Calculated properties

LDA+SOC run on 1T-manganese ditelluride finished: density of states within about 0.2 eV of the Fermi level = 0.840 states/eV per atom, largest spin moment on one atom = 2.782 μB, largest orbital moment on one atom, in size = 0.070 μB; vs measured: MnTe2 (pyrite, Pa-3): ordered moment = 5 μB (for Mn)
mBEEF run on orthorhombic TiRhCoCu in #47 finished: density of states within about 0.2 eV of the Fermi level = 0.360 states/eV per atom, mean Fermi velocity = 4.053 10⁵ m/s, spin polarisation near the Fermi level = -67.79 %, largest spin moment on one atom = 1.349 μB